Simulation summary

Calculations on p-type carriers in Cs2PdF6 (space group #225) with HSE06 with spin–orbit coupling (remark: The holes are so heavy that they may hop rather than move in bands, which the calculation assumes) yield a highest power factor over relaxation time (300 K) of 3.6 ×10¹⁰ W/(m K² s), a highest power factor over relaxation time (600 K) of 6.6 ×10¹⁰ W/(m K² s) and a highest power factor over relaxation time (900 K) of 7.2 ×10¹⁰ W/(m K² s).
With HSE06 with spin–orbit coupling, we obtain for p-type carriers in C8H8Cl2N4Zn (space group #68) a highest power factor over relaxation time (300 K) of 5.3 ×10¹⁰ W/(m K² s), a highest power factor over relaxation time (600 K) of 7.9 ×10¹⁰ W/(m K² s) and a highest power factor over relaxation time (900 K) of 7.6 ×10¹⁰ W/(m K² s).
With r²SCAN, we obtain for Ti2GeSi (space group #11) a plasma energy of 2.2 eV, a root mean square Fermi speed of 0.36 ×10⁶ m/s, a coupling weighted logarithmic mean phonon energy of 26 meV, a coupling weighted root mean square phonon energy of 30 meV, a lambda times mean square phonon energy of 110 meV² and a phonon energy below which half of lambda lies of 28 meV.
Calculations on BaY2Se4 (space group #62) (calculated at 600 K) with r²SCAN+rVV10 yield a median speed (heat carriers along the best direction) of 1.4 km/s and a median lifetime (heat carriers along the best direction) of 4.2 ps.
Calculations on the 2p3/2 core orbital of silicon in Ti2Ge3Si (space group #20) with HSE yield a binding energy from the Fermi level of 99.10 eV.
Calculations on MgRh2SnO6 (space group #146) (calculated at 300 K) with r²SCAN yield a median free path (heat carriers) of 150 nm, a median speed (heat carriers) of 3.5 km/s and a median lifetime (heat carriers) of 36 ps.
Calculations on GdCu3Fe4O12 (space group #204) with r²SCAN+U yield a mean phonon frequency (Gd) of 105 cm-1, a mean phonon frequency (Cu) of 270 cm-1, a mean phonon frequency (Fe) of 251 cm-1 and a mean phonon frequency (O) of 442 cm-1.
Calculations on potassium triniobate (KNb3O8) (space group #63) (calculated at 600 K) with r²SCAN yield a cubic forces at classical thermal displacements percent of harmonic of 20, a four phonon percent of heat carrying phonons scattering of 18 and a tunnelling percent of conductivity of 34.
With r²SCAN with spin–orbit coupling, we obtain for SmAgPb (space group #186) (remark: The undoped crystal's own electrons and holes change the coefficient by 10 μV/K or more up to 10²⁰ per cm³ at 300 K, up to 10²⁰ at 600 K and up to 10²¹ at 900 K, and the second set's often at heavier doping and lower temperature too. Those values, of which some even have their sign reversed, hang on the overlap, and on giving electrons and holes the same relaxation time. r2SCAN can close a real gap. In the DFT code and without spin-orbit coupling, HSE06 gives these bands no gap) a undoped Seebeck coefficient (a, 300 K) of -15 μV/K, a undoped Seebeck coefficient (a, 600 K) of -23 μV/K, a undoped Seebeck coefficient (a, 900 K) of -25 μV/K, a undoped Seebeck coefficient (c, 300 K) of -37 μV/K, a undoped Seebeck coefficient (c, 600 K) of -61 μV/K and a undoped Seebeck coefficient (c, 900 K) of -65 μV/K.
With r²SCAN, we obtain for ScNi4Sn (space group #216) an electron phonon coupling lambda of 0.38, a three lowest branches share of lambda of 42 %, a superconducting temperature of 0.18 K, a superconducting temperature anisotropic of 0.28 K, a superconducting temperature by McMillan's formula of 0.21 K and a superconducting temperature by Allen and Dynes formula of 0.21 K.
Calculations on TiCr2 (space group #227) (calculated at 300 K) with r²SCAN yield a frequency below which heat is carried (50%) of 157 cm-1 and a frequency below which heat is carried (90%) of 257 cm-1.
With r²SCAN, we obtain for potassium hexafluorohafnate (K2HfF6) (space group #15) a rms displacement at 298 K (K, a) of 0.129 Å, a rms displacement at 298 K (K, b) of 0.127 Å, a rms displacement at 298 K (K, c) of 0.122 Å, a rms displacement at 298 K (Hf, a) of 0.080 Å, a rms displacement at 298 K (Hf, b) of 0.093 Å and a rms displacement at 298 K (Hf, c) of 0.076 Å.
With r²SCAN+U, we obtain for ScGa2MoO6 (space group C2/c) (at 300 K) a frequency below which heat is carried (50%) of 68 cm-1 and a frequency below which heat is carried (90%) of 164 cm-1.
Calculations on Na2Cu3Ge4O12 (space group #2) (calculated at 600 K) with r²SCAN yield a lattice thermal conductivity (a) of 2.1 W/(m K), a lattice thermal conductivity (b) of 1.4 W/(m K) and a lattice thermal conductivity (c) of 1.9 W/(m K).
With GGA-PBEsol, we obtain for Mn3CrSe8 (space group #166) a current weighted mean free path at 300 K of 3.7 nm and a currents spin polarisation towards the majority of -23 %.
With r²SCAN, we obtain for K2SrNb6Cl18 (space group R-3) a mean on site force constant (K) of 11 N/m, a mean on site force constant (Sr) of 71 N/m, a mean on site force constant (Nb) of 298 N/m and a mean on site force constant (Cl) of 93 N/m.
With r²SCAN, we obtain for La2SiO4Se (space group #57) (calculated at 600 K) a lattice thermal conductivity (a) of 1.1 W/(m K), a lattice thermal conductivity (b) of 1.5 W/(m K) and a lattice thermal conductivity (c) of 1.3 W/(m K).
With r²SCAN, we obtain for Y(CH3ON)2(HCO2)3 (space group #5) (remark: without LO-TO splitting) a top optical phonon of 3550 cm-1.
Calculations on LaCrIrO6 (space group #163) (calculated at 300 K) with r²SCAN+U yield a frequency below which heat is carried in 100 nm grains (50%) of 71 cm-1 and a frequency below which heat is carried in 100 nm grains (90%) of 264 cm-1.
With r²SCAN+rVV10, we obtain for NaPb2AcSe4 (space group I4/mmm) a mean on site force constant (Na) of 26 N/m, a mean on site force constant (Pb) of 46 N/m, a mean on site force constant (Ac) of 111 N/m and a mean on site force constant (Se) of 63 N/m.
With r²SCAN, we obtain for Y3RhO6 (space group #148) (calculated at 300 K) a cubic forces at classical thermal displacements percent of harmonic of 15, a four phonon percent of heat carrying phonons scattering of 2 and a tunnelling percent of conductivity of 4.
Calculations on BaMn(BO3)2 (space group #148) with HSE yield an electronic permittivity of 3.95, a refractive index of 1.99, a birefringence of 0.283, a reflectance below the gap of 0.109 and an electronic polarisability of 13.9 Å³ per formula unit.
With r²SCAN, we obtain for MgGaAlS4 (space group #82) an energy above hull of 8 meV/atom, a cohesive energy of 4.09 eV/atom and a density of 2.67 g/cm³.
Calculations on SmMnO3 (space group Pnma) (at 600 K) with r²SCAN+U yield a lattice thermal conductivity within one 100 nm grain (a) of 2.3 W/(m K), a lattice thermal conductivity within one 100 nm grain (b) of 3.4 W/(m K) and a lattice thermal conductivity within one 100 nm grain (c) of 2.6 W/(m K).
Calculations on Cu2MgSiSe3S (space group #8) with r²SCAN with spin–orbit coupling yield a undoped conductivity over relaxation time (900 K) of 0.00096 ×10¹⁸ per Ω m s.
With r²SCAN+rVV10, we obtain for Ba2CaAl2As4 (space group #12) an energy of formation of -1.17 eV/atom.
With r²SCAN+U and HSE06, we obtain for CoAlW2O8 (space group P-1) a strongest infrared line of 694 cm-1, a strongest infrared line's intensity of 1753 km/mol, a total infrared intensity of 13399 km/mol and a highest polar longitudinal frequency of 900 cm-1.
Calculations on Rb2Tl2PdO6 (space group C2/m) with r²SCAN (remark: without LO-TO splitting) yield a top optical phonon of 519 cm-1.
With r²SCAN, we obtain for thortveitite-type magnesium pyrophosphate (remark: without LO-TO splitting) a top optical phonon of 1142 cm-1.
With r²SCAN, we obtain for w-boron nitride (space group #186) a largest longitudinal e of 1.21 C/m², a largest longitudinal d of 1.2 pC/N, a largest shear d of 1.5 pC/N, a size of hydrostatic d of 0.2 pC/N, a largest longitudinal g of 18.1 mV m/N and a largest thickness coupling k2 of 2.1 %.
With r²SCAN, we obtain for SrSnS3 (space group #63) an isochoric specific heat at 298 K of 0.383 J/(g K).
With r²SCAN, we obtain for HfZr3O8 (space group #1) a largest Pockels coefficient of 8.51 pm/V, a largest n3r of 90.8 pm/V and a largest n3r over the permittivity along the field of 3.49 pm/V.